Calculated properties

hydroxylated m-HfO2(-111) with 2.3 terminal and 2.3 bridging OH groups per nm², band of the O-H stretch of hydrogen-bonded OH bonded to two Hf (one mode per cell) at the reacting site after the step O-H* + SiMe3(NMe2) → O-SiMe3* + HNMe2, 1.3 nm² surface cell | rev-vdW-DF2 (remark: the product may have lower forms) | mean internuclear distance r of the bonds taking part in the stretch 1.004 Å